Q: What does rev-vdW-DF2 give for NH3* on CH2CHCH2-precovered Mo(321), 2.7 CH2CHCH2 nm⁻² (1.11 nm² surface supercell) (remark: this method missed its lab check on clean surfaces)?
A: The ΔE_ads (negative for stable adsorption) is -0.84 eV and the ΔE_ads relative to the clean surface (positive = weaker adsorption) is 0.35 eV.

Task: estimate the rev-vdW-DF2//r2SCAN+rVV10 result for HNMe2 adsorbed on fluorinated α-Al2O3(1-102), with 8.2 terminal F and 8.2 bridging F per nm² (undissociated, 0.82 molecules/nm²) (remark: not checked against measurements; the surface is metastable, as it has a lower form; a bond of the surface opens).
Answer: binding energy to the surface (negative if bound) -2.08 eV

Task: estimate the rev-vdW-DF2 result for Ru(cymene)(tmm) adsorbed on Ru(0001) precovered with 10.1 H per nm² (1.59 nm² cell, cymene: p-cymene, tmm: trimethylenemethane) (remark: this method missed its lab check on clean surfaces; the search may have missed a lower arrangement of the layer).
Answer: ΔE_ads (negative for stable adsorption) -1.35 eV and ΔE_ads relative to the clean surface (positive = weaker adsorption) 0.45 eV

Task: estimate the HSE06-D3//r2SCAN+rVV10 result for NH2 adsorbed on an α-cristobalite SiO2(101) slab carrying 4.9 Si-H per nm² (undissociated, 0.61 molecules/nm²) (remark: not checked against measurements; at best metastable, as a reacted form is lower in r2SCAN+rVV10).
Answer: binding energy to the surface (negative if bound) -0.14 eV